{"formula": "Cr4PtPdNi2", "sg": "Cmmm", "case": "at 10 GPa", "xc": "r2SCAN meta-GGA", "Debye temperature derived from elastic moduli [K]": 487.9}
{"formula": "rhombohedral nickel monoaluminide", "sg": "R3̄m", "xc": "optB88-vdW", "Debye temperature derived from elastic moduli [K]": 455.6}
{"formula": "tetragonal AlCrLa₂O₆", "sg": "P4/mmm", "xc": "r2SCAN meta-GGA", "remark": "not the ground state", "Debye temperature derived from elastic moduli [K]": 654.4}
{"formula": "trigonal Hg₂CdMgSe₄", "sg": "P3m1", "case": "P3m1 atomic arrangement with 30% mixed pairs", "xc": "PET-OMat-S (machine-learned potential)", "Debye temperature derived from elastic moduli [K]": 170.8}